r2SCAN on HSE06 geometries predicts that the (N_{O} + Ba_{Hf}) complex in monoclinic HfO2 (charge +2, spin 1/2, on the O site with 3 Hf at a mean 2.08 Å, about C1 symmetry, nucleus: Hf with 6 O at 2.00 to 2.22 Å, 3.26 Å from the atom with the most spin) has a spin density integrated over the atom's Voronoi cell of 0.007 electrons.

HSE06 gives the (F_{i} + Sc_{Si}) complex in 4H-SiC (P6_3mc) (4H polytype, charge -1, spin 1/2, on the quasi-cubic site of Si, about C1 symmetry, nucleus: Sc with 1 F at 2.11 Å and 4 C at 2.11 to 2.26 Å, part of the defect, 2.26 Å from the atom with the most spin) (remark: this charge is never the stable one) a spin density integrated over the atom's Voronoi cell of 0.095 electrons, a N_s↑ − N_s↓ in the atom's PAW sphere of 0.005 electrons, a PAW-sphere p spin population of the atom of 0.027 electrons and an atomic d spin population ρ_d (PAW sphere) of 0.083 electrons.